First-principles data

* aqueous conversion of [Ge(H2PO4)(OH)3(H2O)] (trigonal bipyramidal, singlet, ligand bound by 1 phosphoryl O, protonated at phosphoryl O ×2) to [Ge(H2PO4)(OH)3(H2O)2] (octahedral, singlet, ligand bound by 1 phosphoryl O, protonated at phosphoryl O ×2), balanced by liquid water; ligand, in any protonation state: phosphate: ωB97M-V/SMD//B3LYP-D4 with no outer waters (remark: not checked against measurements) standard Gibbs free energy change at 25 °C 26.2 kJ/mol
* aqueous conversion of [RuF(OH)3(H2O)2]⁻ (octahedral, doublet) to [RuF(OH)3]⁻ (square planar, quartet), equation balanced using liquid H2O: ωB97M-V/SMD//B3LYP-D4 with no outer waters (remark: not checked against measurements) standard Gibbs free energy change at 25 °C 1.6 kJ/mol
* the aqueous conversion of [Ti(C4H3O6)(OH)3(H2O)]²⁻ (distorted octahedral, singlet, ligand bound by 1 alcohol O and 1 carboxyl O, protonated at alcohol O) to [Ti(C4H3O6)(OH)3]²⁻ (octahedral, singlet, ligand bound by 1 alcohol O and 2 carboxyl O, protonated at alcohol O), balanced by liquid water; ligand, in any protonation state: L-tartrate: PBE0-D3(BJ)/SMD//B3LYP-D4 with no outer waters (remark: not checked against measurements) standard Gibbs free energy change at 25 °C -12.9 kJ/mol
* aqueous conversion of [Mn(C3H4N2)(OH)(H2O)4]⁺ (distorted octahedral, sextet, ligand bound by 1 ring N, protonated at ring N) to [Mn(C3H4N2)(OH)(H2O)3]⁺ (trigonal bipyramidal, sextet, ligand bound by 1 ring N, protonated at ring N), balanced by liquid water; ligand, in any protonation state: imidazole: ωB97M-V/SMD//B3LYP-D4 with no outer waters (remark: not checked against measurements) standard Gibbs free energy change at 25 °C -7.3 kJ/mol
* aqueous conversion of [Cu(C6H6O7)(H2O)3] (octahedral, doublet, ligand bound by 1 alcohol OH and 2 carboxyl O, protonated at carboxyl O and coordinated alcohol O) to [Cu(C6H6O7)(H2O)2] (square pyramidal, doublet, ligand bound by 1 alcohol OH and 2 carboxyl O, protonated at carboxyl O and coordinated alcohol O), balanced by liquid water; ligand, in any protonation state: citrate: ωB97M-V/SMD//B3LYP-D4 with 12 explicit outer waters and a learned potential's vibrations (remark: not checked against measurements; unsure by about 10 kJ/mol) standard Gibbs free energy change at 25 °C 3.0 kJ/mol
* the aqueous conversion of [Co(C5H7O2)(H2O)4]⁺ (octahedral, quartet, ligand bound by 2 carbonyl O) to [Co(C5H7O2)(H2O)3]⁺ (trigonal bipyramidal, quartet, ligand bound by 2 carbonyl O), balanced by liquid water; ligand, in any protonation state: acetylacetonate: r²SCAN-D4/SMD//B3LYP-D4 with no outer waters (remark: not checked against measurements) standard Gibbs free energy change at 25 °C 12.0 kJ/mol
* the aqueous conversion of [In(C2O4)(OH)(H2O)3] (octahedral, singlet, ligand bound by 2 carboxyl O) to [In(C2O4)(OH)(H2O)2] (trigonal bipyramidal, singlet, ligand bound by 2 carboxyl O), balanced by liquid water; ligand, in any protonation state: oxalate: r²SCAN-D4/SMD//B3LYP-D4 with no outer waters (remark: not checked against measurements) standard Gibbs free energy change at 25 °C 23.7 kJ/mol
* aqueous conversion of [NbOF3(H2O)2] (distorted octahedral, singlet) to [NbOF3(H2O)3] (pentagonal bipyramidal, singlet), equation balanced using liquid H2O: LC-ωPBE-D3(BJ)/SMD//B3LYP-D4 with no outer waters (remark: not checked against measurements) standard Gibbs free energy change at 25 °C 33.1 kJ/mol